First-principles data

compound & space group & system & theory & remark & result \\
\hline
ditantalum nitride & P-31m & solute Sc atoms, element-rich limits at μi = μi(pure element) or where a vacancy formation energy reaches zero, other compounds neglected & PBEsol on r²SCAN geometries & the same calculation in r2SCAN missed its lab check & equilibrium activation energy Q for diffusion via Ta vacancies in the Ta-rich limit, measured from its lowest-energy site 6.53 eV; equilibrium Ea for Ta-vacancy-assisted diffusion from the ground-state site, N-rich 4.95 eV \\
tantalum hemicarbide & P-3m1 & solute Os atoms, element-rich limits at μi = μi(pure element) or where a vacancy formation energy reaches zero, other compounds neglected & RPBE on r²SCAN geometries & the same calculation in r2SCAN missed its lab check & equilibrium activation energy Q for diffusion via Ta vacancies in the Ta-rich limit, measured from its lowest-energy site 7.87 eV; equilibrium Ea for Ta-vacancy-assisted diffusion from the ground-state site, C-rich 6.88 eV \\